Computed values

We ran LDA on zinc selenide (P4/nmm, No. 129) and found that its E − E_ZB is 178.2 meV/atom.
When zinc telluride (P63/mmc, No. 194) is calculated with PW91 (remark: doubtful: it includes the strain energy of another functional's geometry), the E − E_ZB is 308.4 meV/atom.
When w-boron arsenide is calculated with PBEsol (remark: doubtful: it includes the strain energy of another functional's geometry), the E − E_ZB is 8.02 meV/atom.
We ran LDA on rock-salt AlAs (Fm-3m) (remark: doubtful: it includes the strain energy of another functional's geometry) and found that its E − E_ZB is 210.2 meV/atom.
We ran PBE on InP (R-3m) and found that its E − E_ZB is 101.9 meV/atom.
When rocksalt boron phosphide is calculated with r2SCAN (remark: doubtful: it includes the strain energy of another functional's geometry), the E − E_ZB is 1201 meV/atom.
We ran PBEsol on wurtzite aluminum antimonide (P63mc, No. 186) and found that its E − E_ZB is 6.88 meV/atom.
We ran PBEsol on NiAs-type magnesium selenide (P63/mmc, No. 194) and found that its E − E_ZB is -41.43 meV/atom.
When rocksalt zinc oxide is calculated with r2SCAN+D3(BJ), the E − E_ZB is 84.78 meV/atom.
We ran PBE on rocksalt aluminum nitride (remark: doubtful: it includes the strain energy of another functional's geometry) and found that its E − E_ZB is 148.3 meV/atom.
When B1 indium nitride (starting from the halite prototype) is calculated with PBE+rVV10L (remark: doubtful: it includes the strain energy of another functional's geometry), the E − E_ZB is 161.0 meV/atom.